First-principles data

| Crystal | System | Theory | Remark | Restoring (binding) force on the ejecting fragment at 41.04 fs [eV/Å] | Restoring (binding) force on the ejecting fragment at 92.04 fs [eV/Å] | Restoring (binding) force on the ejecting fragment at 152.04 fs [eV/Å] | Restoring (binding) force on the ejecting fragment at 239.04 fs [eV/Å] | Restoring (binding) force on the ejecting fragment at 356.03 fs [eV/Å] | Restoring (binding) force on the ejecting fragment at 500.03 fs [eV/Å] |
|---|---|---|---|---|---|---|---|---|---|
| a-HfO2 with each replaced O exchanged for 2 Cl, 5.0 per nm², starting from the bare surface | recoil ejection of HfCl3 from the surface, outward-normal kick to HfCl3 (1× Hf-O, 2× Hf-Cl surface bonds, Hf at −1.94 Å relative to the highest atom), 1.19 nm² cell area, 0 K, one trajectory, 2.429 eV recoil, fragment comprising the kicked atoms and ligands that remained bound to them, less any that dissociated | r2SCAN molecular dynamics | may be off, as the trajectory didn't conserve energy well; a learned potential made the glass | 1.60 | 0.82 | 1.23 | -0.65 | -0.06 | -0.24 |